Simulation summary

Au4In3Sn3 in P2/c
functional: DFT-r2SCAN
mean distance from the Au site to its 11 nearest neighbours: 3.239 Å